trigonal Ir4NiCoSi4 in P-3m1, m/n superlattice, m = 2, n = 2; r2SCAN+rVV10; heat of formation -0.6 eV per atom
tetragonal Ru2MnSb in P4/mmm; PET-OMat-S (machine-learned potential); heat of formation 0.0 eV per atom
hexagonal In2Au in P6_3/mmc; HSE06; heat of formation -0.1 eV per atom [measured: In2Au (Fm-3m): formation enthalpy -18 kcal/mol (298.15 K)]
beta-Cr2N; PET-OMat-S (machine-learned potential); heat of formation -0.4 eV per atom [measured: formation enthalpy -30.5 kcal/mol (298 K)]
tetragonal UAsSe in P4/nmm; PBEsol; heat of formation -0.9 eV per atom
tetragonal Sn2Co in I4/mcm; LDA (remark: doubtful: it includes the strain energy of another functional's geometry); heat of formation -0.2 eV per atom
trigonal Zr3Hf3Ge2N in P31m, m/n superlattice, m = 1, n = 1; r²SCAN; heat of formation -0.6 eV per atom
Ba2HFI2 in P21/m, 2 + 2 superlattice; PBEsol; heat of formation -2.2 eV per atom
CsAuHgSe2 in Cmme; vdW-DF3-opt2 (remark: doubtful: it includes the strain energy of another functional's geometry); heat of formation -0.5 eV per atom
triclinic CuLiGeSe3 in P1, m/n superlattice, m = 2, n = 2; PET-OMAD-S (machine-learned potential); heat of formation -0.5 eV per atom
trigonal NbTaSc2N4 in P3m1, m/n superlattice, m = 3, n = 3; PET-MAD-S 1.6 (machine-learned potential); heat of formation -1.8 eV per atom
cubic Co3Pt in Pm-3m; PBEsol; heat of formation 0.0 eV per atom
AlB2-type ZrB2; r²SCAN; heat of formation -1.1 eV per atom [measured: formation enthalpy -322.6 kJ/mol, or -1.115 eV/atom (C32, 298 K)]
orthorhombic NiMnCo2Fe4 in Pmmm, m/n superlattice, m = 1, n = 1; SevenNet-l3i5 (machine-learned potential) (remark: doubtful: it relaxed to a cell whose proportions differ from the given one's by over 8%); heat of formation -0.1 eV per atom
orthorhombic Y3PSbAs in Pmmn, m/n superlattice, m = 2, n = 2; HSE06; heat of formation -1.7 eV per atom